Calculated properties

compound, symmetry, system, functional, remark, H − H_B1 [meV per atom]
rhombohedral germanium selenide, -, pressure: 2 GPa, DFT (PBE), -, -9.200
hexagonal barium selenide (BaSe), "P6_3/mmc, hexagonal", "at 0.5 GPa, starting from the wurtzite structure", PBEsol+D3, doubtful: it includes the strain energy of another functional's geometry, 192.6